{"compound": "AlN(0001), with NH2 on three in four of the top Al atoms and NH3 on the rest", "system": "recoil ejection of Al(NH2) from the surface, kick along the outward normal to the group Al(NH2) as a whole, which has 3 Al-N bonds to the surface and whose Al lies 2.42 Å below the highest atom, 1.00 nm² cell at 0 K", "method": "r²SCAN molecular dynamics", "remark": "not checked against measurements; may be off, as the trajectory didn't conserve energy well", "outward translational energy of desorbed Al(NH2)2 (estimated, 13.92 eV recoil) [eV]": 0.11}